Calculated properties

NbZr3C2N2 [P-6m2, no. 187] by PBEsol → lowest optical phonon at the zone centre (negative if imaginary) 121.0 cm⁻¹
Nb2SnBaO8 [C2/m, no. 12] by PBEsol → lowest optical phonon at the zone centre (negative if imaginary) 34.45 cm⁻¹
Cd3Mg2S4Se [Imm2, no. 44] by PBEsol → lowest optical phonon at the zone centre (negative if imaginary) 38.65 cm⁻¹
Cu9Ag [Pmmm, no. 47] by MACE-MPA-0 (machine-learned potential) → lowest optical phonon at the zone centre (negative if imaginary) 45.43 cm⁻¹
W4Ta3 [I4/mmm, no. 139] by PET-MAD-S 1.6 (machine-learned potential) → lowest optical phonon at the zone centre (negative if imaginary) 67.67 cm⁻¹
Pd3Ni4 [R3m] by PET-OMat-S (machine-learned potential) → lowest optical phonon at the zone centre (negative if imaginary) 50.72 cm⁻¹
Au3Mg4As [R-3m, no. 166] by PBEsol → lowest optical phonon at the zone centre (negative if imaginary) 45.54 cm⁻¹
Pt7ZrGe2 [I4/mmm, no. 139] by PBEsol → lowest optical phonon at the zone centre (negative if imaginary) 61.61 cm⁻¹
Sc4Pt2Ag [R-3m] by PBEsol → lowest optical phonon at the zone centre (negative if imaginary) 67.45 cm⁻¹
LaRh2Zn5 [Immm] by PBEsol → lowest optical phonon at the zone centre (negative if imaginary) 59.24 cm⁻¹
BiSn2Au6 [C2/c, no. 15] by PBEsol → lowest optical phonon at the zone centre (negative if imaginary) 14.36 cm⁻¹
AcNaPo2 [R-3m, no. 166] by PBEsol → lowest optical phonon at the zone centre (negative if imaginary) 65.11 cm⁻¹, mean electronic relative permittivity 8.189, long-wavelength refractive index (mean over directions) 2.862